{"compound": "TiI4 adsorbed on the amorphous HfO2 surface carrying 6.7 OH per square nanometre", "system": "coverage 0.84 per nm², intact", "method": "r2SCAN+rVV10", "remark": "one small patch, and a learned potential made the glass", "shortest bond from adsorbate I to surface Hf [Å]": 3.31, "shortest bond from adsorbate Ti to surface O [Å]": 2.03, "shortest hydrogen bond (O-H···I, from the surface's H to the acceptor) [Å]": 2.65, "largest change in I-Ti bond length on adsorption [Å]": 0.284}